First-principles data

r2SCAN meta-GGA run on Ni [Fm-3m] finished: mean Bader charge (Ni) = 0.00 e